With LDA, we obtain for ordered Cd0.5Zn0.5SnO3 (R3) (-0.75% biaxial strain in the (10-10) plane) (remark: doubtful) a hole mass (harmonic mean over directions) of 2.483 m_e. With r²SCANh, we obtain for Sr2ScNbO6 (I4/m) (-1.5% uniaxial strain along [100]) a calculated smallest direct gap of 4.371 eV. Calculations on GaAlO3 (R32) (+2% biaxial strain in the (0001) plane, other dimensions held) with PBEsol yield a mean distance to the nearest neighbour of 1.927 Å, a shortest distance from Al to its first shell of neighbours of 1.903 Å and a longest distance from Al to its first shell of neighbours of 2.007 Å. Calculations on WRuO4 (Cmmm) (-2.25% biaxial strain in the (100) plane) with PBEsol yield a longest distance from O to its first shell of neighbours of 2.008 Å and a strain normal to the (100) plane of 0.833 %. With PBEsol, we obtain for ordered Cd0.5Hg0.5S (P3m1) (+2.4% biaxial strain in the (10-10) plane, other dimensions held) a mean distance to the nearest neighbour of 2.571 Å, a shortest distance from Hg to its first shell of neighbours of 2.580 Å and a longest distance from Hg to its first shell of neighbours of 2.596 Å. With PBEsol, we obtain for CrTiCN (Cm) (+3% biaxial strain in the (001) plane) a net magnetic moment of 0.0 μB/atom. Calculations on AgNaO (P4/mmm) with SevenNet-0 (machine-learned potential) yield an elastic constant C44 of 16.87 GPa, a Poisson's ratio (Hill average) of 0.279, a longitudinal speed of sound in a polycrystal of 4.157 km/s, a transverse speed of sound in a polycrystal of 2.302 km/s and an elastic Debye temperature of 301.4 K. Calculations on scandium orthotantalate (Pc) (+2% biaxial strain in the (010) plane, other dimensions held) with PBEsol yield an energy relative to the unstrained cell of 9.121 meV/atom and a mean in-plane stress, positive in tension of 6.808 GPa. With PBE, we obtain for DyCoGe (Pnma) a volume of 17 Å³/atom. Calculations on Cd6SSe2Te3 (C2/m) with PET-OMat-S (machine-learned potential) yield a volume of 26 Å³/atom. Calculations on ordered Sn0.25Ge0.75Se0.25Te0.75 (Cm) (-2% biaxial strain in the (001) plane) with PBE yield a longest distance from Te to its first shell of neighbours of 3.263 Å and a strain normal to the (001) plane of 1.674 %. Calculations on RuIr2Ni (P3m1) with PBEsol yield a formation energy of 0.1 eV/atom.